Calculated properties

We ran r2SCAN+rVV10 on cubic GaN (110) with a Pt (110) overlayer and found that its shortest interfacial contact distance is 2.10 angstrom and its interface dipole potential is 0.57 eV.
We ran r2SCAN+rVV10 on Pm-3n V3Sn(100) on F-43m SiC(100) and found that its shortest interfacial contact distance is 1.96 angstrom.
We ran r2SCAN+rVV10 on monoclinic Al<sub>2</sub>O<sub>3</sub> (100) with a CaZrO<sub>3</sub> (010) overlayer and found that its W<sub>sep</sub> is 2.01 J m-2, its shortest interfacial contact distance is 1.91 angstrom and its interface dipole potential is -1.06 eV.
When P63/mmc Hf(0001) on Cm AlGa3N4(010) [wurtzite (11-20)] is calculated with r2SCAN+rVV10 (remark: this method failed a lab check: work of separation), the W<sub>sep</sub> is 3.15 J m-2.
When P63/mmc SrAgP(0001) on P6322 BaAl2O4(0001) is calculated with r2SCAN+rVV10 with HSE06 band edges, the barrier height for holes going from SrAgP to BaAl<sub>2</sub>O<sub>4</sub> is 4.27 eV and the barrier height for electrons going from BaAl<sub>2</sub>O<sub>4</sub> to SrAgP is -0.42 eV.
We ran r2SCAN+rVV10 on Ga-terminated 211 MAX-structured Ti<sub>2</sub>GaC (0001) covered by Ir (111) (remark: this method failed its lab check) and found that its W<sub>sep</sub> is 4.25 J m-2, its adhesion work (no more than twice the surface energy of the metal) is 4.25 J m-2 and its contact angle θ is 62 °.
We ran r2SCAN+rVV10 on SrAgP (10-10) with a SrTl (110) overlayer (remark: this method failed a lab check: work of separation) and found that its W<sub>sep</sub> is 0.90 J m-2.
We ran dielectric-dependent PBE0 on a-TmO<sub>1.29</sub>N<sub>0.14</sub> on top of Ge (remark: a learned potential made the glass; this method failed its lab check; 4f levels left out) and found that its theoretical E<sub>g</sub> of the dielectric is 4.379 eV.
We ran HSE06 hybrid DFT on C_Si at the WSi<sub>2</sub>(110)/Si(001) interface (1.12·10¹⁴ at./cm²) (remark: another sort of site lies lower; an idealized interface; the same calculation in r2SCAN failed its lab check) and found that its segregation energy from bulk Si is -0.75 eV, its bulk-to-interface segregation energy ΔE<sub>seg</sub> (WSi<sub>2</sub> bulk reference) is -3.12 eV, its ΔE for impurity transfer (bulk Si → bulk WSi<sub>2</sub>) is 2.36 eV and its n-SBH shift relative to the undoped interface is -0.06 eV.
When SrCO<sub>3</sub> (001) with an AlInP<sub>2</sub> (100) [zincblende (110)] overlayer is calculated with r2SCAN+rVV10, the W<sub>sep</sub> is 0.75 J m-2, the shortest interfacial contact distance is 1.83 angstrom and the interface dipole potential is 2.45 eV.
When the PtSi (011)/BaZnO<sub>2</sub> (10-10) interface is calculated with r2SCAN+rVV10 with HSE06 band edges (remark: this method failed a lab check: a barrier's change between two metals on one substrate), the Schottky barrier Φ<sub>n</sub> is 0.62 eV and the Schottky barrier Φ<sub>p</sub> is 3.36 eV.
When the N-terminated diamond (111)/V<sub>3</sub>Rh interface is calculated with r2SCAN with HSE06 band edges (remark: this method failed its lab check), the Schottky barrier Φ<sub>n</sub> is 2.95 eV and the Schottky barrier Φ<sub>p</sub> is 2.34 eV.
When Pm-3m ZrRh3(110) on P21/c Sr2B2O5(001) is calculated with r2SCAN+rVV10 with HSE06 band edges (remark: this method failed a lab check: a barrier's change between two metals on one substrate), the Schottky barrier Φ<sub>n</sub> is 1.78 eV and the Schottky barrier Φ<sub>p</sub> is 4.39 eV.
When β-Al<sub>0.25</sub>Ga<sub>1.75</sub>O<sub>3</sub>/β-Al<sub>1.25</sub>In<sub>0.5</sub>Ga<sub>0.25</sub>O<sub>3</sub> grown on β-Ga<sub>2</sub>O<sub>3</sub>(001) is calculated with a dielectric-dependent hybrid + spin-orbit coupling (remark: this method failed a lab check: barrier for holes), the barrier height for holes going from β-Al<sub>0.25</sub>Ga<sub>1.75</sub>O<sub>3</sub> to β-Al<sub>1.25</sub>In<sub>0.5</sub>Ga<sub>0.25</sub>O<sub>3</sub> is 0.084 eV.
We ran r2SCAN with HSE06 band edges on the AlN (10-10)/MnAlGe interface (remark: this method failed its lab check) and found that its Schottky barrier Φ<sub>n</sub> is 2.44 eV and its Schottky barrier Φ<sub>p</sub> is 3.16 eV.
We ran a dielectric-dependent hybrid + spin-orbit coupling on Ba<sub>0.5</sub>Pb<sub>0.5</sub>TiO<sub>3</sub>/Sr<sub>0.5</sub>Ca<sub>0.5</sub>Zr<sub>0.25</sub>Sn<sub>0.75</sub>O<sub>3</sub> grown on Ba<sub>0.5</sub>Pb<sub>0.5</sub>TiO<sub>3</sub>(001) (remark: this method failed a lab check: barrier for electrons) and found that its barrier height for electrons going from Ba<sub>0.5</sub>Pb<sub>0.5</sub>TiO<sub>3</sub> to Sr<sub>0.5</sub>Ca<sub>0.5</sub>Zr<sub>0.25</sub>Sn<sub>0.75</sub>O<sub>3</sub> is 1.528 eV.
When selenium occupying germanium or silicon sites at the interface of silicon grown on (001)-oriented Si<sub>0.75</sub>Ge<sub>0.25</sub> (1.66·10¹⁴ at./cm²) is calculated with HSE06 hybrid DFT (remark: the alloy is an ordered stand-in), the E<sub>rel</sub> (Ge site, Si<sub>0.75</sub>Ge<sub>0.25</sub> interior, main interface site = 0) is 0.00 eV, the energy difference (Ge site in the 3rd atomic plane of Si<sub>0.75</sub>Ge<sub>0.25</sub> minus main interface site) is 0.00 eV, the energy change on moving the impurity from the main interface site to the Ge site in the second atomic layer of Si<sub>0.75</sub>Ge<sub>0.25</sub> is 0.00 eV and the energy difference ΔE for Si-site substitution in bulk-like Si, measured from the main interface site is 0.04 eV.
We ran r2SCAN+rVV10 on Ni(111) on CaMoO4(001) (scheelite structure) and found that its equilibrium interface separation d<sub>eq</sub> is 1.53 angstrom.
When rock salt-structured CaO (001) covered by Li (110) is calculated with r2SCAN+rVV10 with HSE06 band edges, the Schottky barrier Φ<sub>n</sub> is 1.46 eV.
We ran HSE06 + spin-orbit coupling on AlSb/In<sub>0.3125</sub>Al<sub>0.3125</sub>Ga<sub>0.375</sub>Sb grown on In<sub>0.375</sub>Al<sub>0.625</sub>Sb(001) and found that its barrier height for electrons going from AlSb to In<sub>0.3125</sub>Al<sub>0.3125</sub>Ga<sub>0.375</sub>Sb is -0.334 eV, its barrier height for holes going from AlSb to In<sub>0.3125</sub>Al<sub>0.3125</sub>Ga<sub>0.375</sub>Sb is -0.284 eV, its theoretical band gap of AlSb is 1.280 eV and its theoretical band gap of In<sub>0.3125</sub>Al<sub>0.3125</sub>Ga<sub>0.375</sub>Sb is 0.661 eV.
When AlAs (100)/GaAs (100), fit 2 is calculated with r2SCAN+rVV10, the barrier height for holes going from AlAs to GaAs is -0.55 eV. In experiments on the interface of GaAs with AlAs, the valence band offset is 0.5 eV (GaAs's edge is the higher).
We ran r2SCAN+rVV10 on monoclinic ZrO<sub>2</sub> (110) with a Li (110) overlayer (remark: this method failed a lab check: work of separation) and found that its W<sub>sep</sub> is 1.34 J m-2.
When TiN on InAlP2(001) is calculated with r2SCAN meta-GGA, the specific interfacial energy is 1.63 J m-2.
We ran r2SCAN with HSE06 band edges on FeSn on ZnSe(001) (remark: this method failed its lab check) and found that its Schottky barrier Φ<sub>n</sub> is 1.05 eV and its Schottky barrier Φ<sub>p</sub> is 1.24 eV.
We ran r2SCAN+rVV10 on ZnP<sub>2</sub> (001) with a BaO (100) overlayer and found that its W<sub>sep</sub> is 0.60 J m-2, its shortest interfacial contact distance is 1.90 angstrom and its interface dipole potential is -1.82 eV.
We ran r2SCAN+rVV10 on orthorhombic perovskite-structured CaTiO<sub>3</sub> (001) covered by TiAl (101) and found that its equilibrium interface separation d<sub>eq</sub> is 1.19 angstrom.
When Fm-3m CaF2(111) on P63/mmc Co(0001) is calculated with r2SCAN+rVV10 (remark: this method missed its lab check), the bulk static dielectric constant of the film material along the film normal is 7.05 and the optical dielectric constant of the film's bulk crystal along the film normal is 2.20.
When the YMg (100)/Ca<sub>2</sub>Sn (001) interface is calculated with r2SCAN+rVV10 with HSE06 band edges (remark: this method failed a lab check: a barrier's change between two metals on one substrate), the Schottky barrier Φ<sub>n</sub> is 0.43 eV and the Schottky barrier Φ<sub>p</sub> is -0.05 eV.
We ran r2SCAN+rVV10 on hexagonal Si<sub>3</sub>N<sub>4</sub> (10-10) with a Ti<sub>2</sub>N (210) overlayer (remark: this method failed a lab check: work of separation) and found that its W<sub>sep</sub> is 3.54 J m-2.
We ran r2SCAN meta-GGA on S substituting for Ge or Si at the interface of Ge grown on Si<sub>0.25</sub>Ge<sub>0.75</sub>(001) (1.59·10¹⁴ at./cm²) (remark: the alloy is an ordered stand-in) and found that its energy change on moving the impurity from the main interface site to the Ge site in the second atomic layer of Si<sub>0.25</sub>Ge<sub>0.75</sub> is 0.00 eV, its energy difference ΔE for Ge-site substitution in the first Si<sub>0.25</sub>Ge<sub>0.75</sub> atomic layer, measured from the main interface site is 0.10 eV and its energy difference ΔE for Ge-site substitution in bulk-like Ge, measured from the main interface site is 0.18 eV.
We ran r2SCAN with hybrid band edges on a-Zr<sub>0.7</sub>Y<sub>0.3</sub>O<sub>1.85</sub> on top of GaN (remark: a learned potential made the glass) and found that its barrier height for holes going from GaN to Zr<sub>0.7</sub>Y<sub>0.3</sub>O<sub>1.85</sub> is 1.05 eV.
We ran r2SCAN+rVV10 on 4H SiC(11-20) on P63mc AlN(11-20) and found that its W<sub>sep</sub> is 4.67 J m-2, its shortest interfacial contact distance is 1.82 angstrom and its interface dipole potential is 1.71 eV.